Calculated properties

With r2SCAN, we obtain for Co6 Sc5 Ta1 [Immm] a volume per atom of 15.2 Å³/atom.